Simulation summary

We ran EAM (force field) on monoclinic Mo3W2Ta2 [C2/m, no. 12] (-1.6% (001) biaxial strain) and found that its volume is 16 Å³/atom. When Na2TeO4 [Fddd] is calculated with PBEsol (remark: doubtful), the hole mass (harmonic mean over directions) is 3.025 m_e. When monoclinic ordered InSe0.5S0.5 [C2/m, no. 12] is calculated with LDA (remark: doubtful: it includes the strain energy of another functional's geometry), the energy relative to the Pm order is 2.674 meV/atom. When tetragonal BSbO4 [I41/amd, no. 141] is calculated with PBEsol, the lowest optical phonon at the zone centre (negative if imaginary) is 132.0 cm⁻¹, the mean electronic relative permittivity is 4.556, the long-wavelength refractive index (mean over directions) is 2.135 and the birefringence (extraordinary less ordinary index) is -0.051. When monoclinic BeCaO4 [P21/c, no. 14] is calculated with r2SCAN+D4, the hole mass (harmonic mean over directions) is 2.270 m_e. When orthorhombic Al8CuCo6Pt [Pmmm, no. 47] is calculated with PBE (remark: doubtful: it includes the strain energy of another functional's geometry), the formation energy is -0.6 eV/atom. We ran r2SCAN+rVV10 on B3N2P [P-6m2] and found that its formation energy is -0.2 eV/atom. We ran PBEsol on hexagonal Ga2CO [P-6m2, no. 187] and found that its formation energy is -0.4 eV/atom.